We ran DFT-PBEsol on Bi substituting for Al at the Σ7 (321)[-111] symmetric tilt grain boundary in fcc Al (0.30 nm² of boundary per Bi atom, tensile test along the boundary normal at T = 0 K, in-plane lattice constants held fixed, 52-site bicrystal, shortest in-plane dimension 4.9 Å, boundary separation 14 Å) (remark: not checked against measurements) and found that its last normal stress before it first gives way is 6.0 GPa.
We ran DFT-r2SCAN on N at an interstitial site in the Σ3(111)[1-10] symmetric tilt grain boundary of bcc Mo (0.17 nm² of boundary per N atom, tensile test along the boundary normal at T = 0 K, in-plane lattice constants held fixed, 30-site bicrystal, shortest in-plane dimension 4.5 Å, boundary separation 14 Å) (remark: not checked against measurements) and found that its last normal stress before it first gives way is 29.0 GPa.